Calculated properties

## rhombohedral ordered Sc0.2In0.6Al0.2N (R3m, #160), V_N× (site 1 of 5), supercell size: 30 atoms
DFT (PBEsol) results
calculated widest gap near the Fermi level: 0.550 eV
calculated gap between filled and empty levels: 0.000 eV

## tetragonal Hf4N3 (I4/mmm, #139)
DFT (r2SCAN) results
density of states within about 0.4 eV of the Fermi level: 0.418 states/eV per atom

## trigonal ZnCdMgO3 (P-3m1, #164), V_Mg×, 48-atom host supercell, chemical potentials taken from the elemental phases
SevenNet-l3i5 (machine-learned potential) results
formation energy: 6.8 eV

## rhombohedral ordered Na0.5Li0.5TaO3 (R3, #146)
DFT (PBE) results
electron effective mass: 0.90 m_e

## monoclinic Ge2Sb2Te5 (Cm, #8), (010) surface plane, 6.0 Å thick
DFT-LDA results
remark: doubtful: it includes the strain energy of another functional's geometry
surface energy: 0.2 J/m2

## 2H-MoS2 (P63/mmc)
PBE+D3(BJ) results
lattice constant a: 3.148 Å
lattice constant c: 12.07 Å
measured: a = 3.15 Å (hexagonal)

## tetragonal ordered Al0.5Ga0.5F3 (P4/mmm, #123)
PBE+D3(BJ) results
electron effective mass: 0.55 m_e

## NiFe, (101) film, about 10 Å thick ({111} on the underlying cubic axes)
DFT (PBE) results
magnetic moment: 1.7 μB/atom